First-principles data

CoSi2(111) (bare, Si-Co-Si termination), surface Si atom (bonded to 3 Co and 3 Si, and to C of the adsorbate; level with the adsorbate-free surface's top heavy atom) beside intact adsorbed acetylacetone (enol), coverage 0.91 × 10¹⁴ cm⁻² by r²SCAN+rVV10 => length of the shortest silicon–cobalt bond 2.25 Å, largest bonded Si–Co distance 2.33 Å, shortest Si-Si bond distance 2.54 Å, d_max(Si–Si) 2.60 Å, Si(surface)-C(adsorbate) bond distance 2.11 Å
neon–bismuth neutral-atom pair in isolation, lowest potential curve found, separated-atom asymptote set to zero by scalar-relativistic LDA (remark: not checked against measurements) => interaction energy at a separation of 0.6 Å 717.6 eV, interaction energy at a separation of 0.7 Å 425.7 eV, interaction energy at a separation of 0.8 Å 265.3 eV
rutile SnO2 (space group P4_2/mnm), F substituting for O, defect charge of +1 by DFT-r2SCAN => mean Bader charge on 3 Sn atoms at 2.2 Å from the defect centre 2.58 e, Bader partial charge q on one oxygen atom lying 2.6 Å from the defect center -1.27 e, mean Bader charge on 8 O atoms at 2.9 Å from the defect centre -1.28 e, mean Bader charge on 2 O atoms at 3.2 Å from the defect centre -1.28 e, Bader partial charge q on one oxygen atom lying 3.4 Å from the defect center -1.28 e
diamond cubic Si (space group Fd-3m), interstitial Mg by DD-RSH-CAM (remark: a lower state may be missing; a less sure level; may be too deep; this method missed its lab check) => charge-state transition level (2+/1+) referenced to the VBM 0.68 eV, charge-state transition level (2+/1+) under the CBM 0.41 eV; vs experimental value: Si (Fd-3m): defect level below the conduction band = 0.1075 eV (for Mg, double donor, interstitial, neutral Mg0), defect level below the conduction band = 108 meV (single crystal, for Mg, interstitial double donor, neutral Mg0 (0/+), optical absorption)
MAX-phase Nb2GaC, after r2SCAN structural relaxation by PBEsol + Boltzmann transport with a constant relaxation time (remark: the same calculation in r2SCAN missed its lab check on Hall coefficients for a constant mean free path; a component's sign depends on the scattering that is assumed; so anisotropic that a polycrystal's value can lie far from the mean) => ordinary Hall coefficient R_0 at 295 K in a weak field parallel to a (negative for electron-like carriers) -3.89 ×10⁻¹⁰ m³/C, ordinary part of the weak-field Hall coefficient at 295 K for H//c (R_H < 0 if electron-like) -0.055 ×10⁻¹⁰ m³/C, direction-averaged ordinary low-field Hall coefficient R_H at 295 K (negative for electrons) -2.61 ×10⁻¹⁰ m³/C
gas-phase reaction Sc(NMe2)3 → Sc(NMe2)2 + NMe2 by a collision-limit estimate on ωB97M-V//PBE0-D3(BJ) (remark: not checked against measurements) => log10(k∞,max/s⁻¹) at 200 °C -20.4, log10(k∞,max/s⁻¹) at 300 °C -13.4, log10(k∞,max/s⁻¹) at 400 °C -8.4
boron–germanium neutral-atom pair in isolation, lowest state identified, atoms colliding head-on, vs. initial relative kinetic energy by scalar-relativistic MP2 (remark: not checked against measurements) => closest-approach distance at 1 eV 1.476 Å, closest-approach distance at 3 eV 1.397 Å, closest-approach distance at 10 eV 1.219 Å, closest-approach distance at 30 eV 0.991 Å, closest-approach distance at 100 eV 0.726 Å, closest-approach distance at 300 eV 0.527 Å
(10-11) Ti5Si3 surface (space group P6_3/mcm), outer planes as cut: Si/Ti/TiSi/Ti at depths of 0.0/0.1/0.4/0.8 Å by RPBE//rev-vdW-DF2 (remark: not checked against measurements) => work function φ 3.61 eV; vs experimental value: Ti5Si3 (P63/mcm): work function = 3.71 eV
SiH3(NMe2) on the adsorbate-free Cu(111) surface, molecularly adsorbed at 1.14 per nm² by r²SCAN+rVV10 => net atoms-in-molecules (Bader) charge on the adsorbate -0.08 e, ΔΦ -1.06 eV
TiAl3 (space group I4/mmm) by DFT-r2SCAN => ⟨q_Bader⟩ (Ti) 0.91 e, ⟨q_Bader⟩ (Al) -0.31 e
gaseous TiCpF, name: (cyclopentadienyl)fluorotitanium by r²SCAN-D4//ωB97X-D3(BJ) (remark: the singlet is spin-contaminated, so the true gap is probably about twice this) => E(singlet) − E(triplet) 0.30 eV
Sc,Ta-codoped polar orthorhombic Hf0.5Zr0.5O2 (Pca2₁) with 3.12% Sc and 3.12% Ta on the cation sites, cell and ions relaxed to zero stress, single Hf15Zr15ScTaO64 SQS cell, single-domain state, 1 along the long axis, 3 along P measured from the fluorite phase by DFT-PBEsol (remark: not checked against measurements) => piezoelectric tensor component d33 -2.2 pm/V, piezoelectric tensor component d31 -2.8 pm/V, piezoelectric tensor component d32 -2.3 pm/V, piezoelectric tensor component d15 -3.0 pm/V, piezoelectric tensor component d24 8.4 pm/V, d33,f of a substrate-clamped film along the c axis -3.81 pm/V